{"compound": "Sc₆GeSb₂Se₃", "space_group": "C2/m", "method": "DFT-r2SCAN", "imaginary part of the dielectric constant due to interband transitions at 0.5 eV": 6.4, "imaginary part of the dielectric constant due to interband transitions at 0.75 eV": 3.8, "imaginary part of the dielectric constant due to interband transitions at 1 eV": 6.2, "imaginary part of the dielectric constant due to interband transitions at 1.25 eV": 7.8, "imaginary part of the dielectric constant due to interband transitions at 1.5 eV": 9.8, "imaginary part of the dielectric constant due to interband transitions at 2 eV": 11}
{"compound": "MgRh2Ga3", "space_group": "Cmmm", "method": "DFT-r2SCAN", "wavelength of the reflectance dip [nm]": 460, "reflectance R(λ_dip) [%]": 29}
{"compound": "RhNbGe", "space_group": "F4̄3m", "method": "DFT-r2SCAN", "first-order pressure coefficient of the electronic gap [meV/GPa]": -2.5, "theoretical bandgap volume deformation potential αV [eV]": 0.48, "theoretical rate of change of the minimum vertical gap with the natural logarithm of volume [eV]": 0.33, "bulk modulus [GPa]": 189}
{"compound": "Y2ZrIn", "space_group": "P4/mmm", "method": "DFT-r2SCAN", "Vzz(In) [×10²¹ V/m²]": -2.37, "electric field gradient asymmetry η at the indium nucleus": 0.00, "modulus of the indium nuclear quadrupole coupling e²Qq/h [MHz]": 44.2, "highest In NQR frequency [MHz]": 7.36}